Computed values

At the RPBE level, interstitial H at the coincidence interface of tetragonal MoSi2(110) with β-Si3N4(0001) (0.53 nm² of interface per solute atom, surface cell ratio 3:1, relative rotation 29.9°, residual Si<sub>3</sub>N<sub>4</sub> strain 3.1% / 2.8%) (remark: not checked against measurements; an idealized interface, with no sites tried inside the Si3N4) shows a lowest segregation energy relative to an interstitial site in bulk MoSi<sub>2</sub> (negative = favored) of -1.81 eV.
At the r2SCAN level, interstitial O at the coincidence interface of tetragonal MoSi2(110) with O-terminated α-quartz SiO2(0001) (one solute atom per 1.59 nm², matched at 9:7 surface cells, rotated by 19°, SiO2 strained by 4.4% and 4%) (remark: not checked against measurements; an idealized interface, with no sites tried inside the SiO2; the partner has distorted) shows a lowest segregation energy relative to an interstitial site in bulk MoSi<sub>2</sub> (negative = favored) of -4.90 eV.